| compound | system | functional | Bader charge on the reacting Ti atom in the transition state [e] | Bader charge on the reacting N atom in the transition state [e] | Bader charge on the reacting C atom in the transition state [e] | Bader charge on the reacting H atom in the transition state [e] |
|---|---|---|---|---|---|---|
| bare TiN(100) | reaction BuCHCH2 → C6H11* + H* (by C-H scission, with the H going to the surface's N; BuCHCH2 = 1-hexene), 1.16 nm² cell | r2SCAN+rVV10 | 1.84 | -1.73 | -0.25 | 0.32 |